Computed values

compound, symmetry, system, functional, result
ordered Cd₀.₂₅Zn₀.₇₅Te, #8, -, HSE, cell length a 14.66 Å; length of lattice vector b 4.412 Å; c-axis lattice parameter 7.664 Å; density ρ 5.571 g/cc; mean NN distance 2.678 Å; lattice parameter β (conventional cell) 99.92 deg
GeSi₂, #10, "substitutional B on the Si site (next to 4 Si), 12.5% B-doped", r²SCAN, cell length a 6.605 Å; length of lattice vector b 3.774 Å; c-axis lattice parameter 9.354 Å; ⟨d⟩ from the doped site to its 4 NNs 2.108 Å; volumetric strain based on volume per atom -7.170 %
Zr3C2, R-3m, -, r²SCAN, cell length a 3.340 Å; c-axis lattice parameter 24.40 Å
Sn₅Ge₃Si₄, #6, -, r²SCAN, cell length a 7.341 Å; length of lattice vector b 4.197 Å; c-axis lattice parameter 10.31 Å
FeCoSi, #62, "substitutional Al on the Si site, substitution level 1/8", GGA-PBEsol, cell length a 4.800 Å; length of lattice vector b 3.752 Å; c-axis lattice parameter 7.070 Å; ⟨d⟩ from the doped site to its 10 NNs 2.458 Å; volumetric strain based on volume per atom 1.574 %
MgGaAlSe₂Te₂, #5, -, HSE, cell length a 8.365 Å; length of lattice vector b 11.18 Å; c-axis lattice parameter 5.937 Å; density ρ 4.373 g/cc; mean NN distance 2.498 Å; lattice parameter β (conventional cell) 133.1 deg
Ba₄GaO, #31, -, r²SCAN, cell length a 10.96 Å; length of lattice vector b 7.749 Å; c-axis lattice parameter 5.730 Å; density ρ 4.333 g/cc; mean NN distance 2.695 Å; shortest nearest-neighbor distance 2.505 Å
La2PtPd5, Pbam, "Zn substituting for Pt, 1 in 4", GGA-PBEsol, cell length a 5.853 Å; length of lattice vector b 11.71 Å; c-axis lattice parameter 4.189 Å; ⟨d⟩ from the doped site to its 12 NNs 2.930 Å; volumetric strain based on volume per atom 0.102 %